First-principles data

Compound & Symmetry & System & Method & Static dielectric constant & expt. \\
\hline
2H-WSe2 & P63/mmc & +1.6% biaxial strain in the (0001) plane & PBE+D3(BJ) & 13.4 & unstrained WSe2 (P63/mmc): static permittivity = 16 (in the basal plane) \\